crystal, symmetry, case, theory, remark, distance between the Zr-O neighbours that the load stretches most (at 8.3% shear strain) [Å]
O2Zr, "Pca21, #29", "polar orthorhombic structure, axes b < c < a, in shear on (110) along [001], other stresses relaxed", DFT-r2SCAN, "past the peak, where the crystal may have given way", 2.521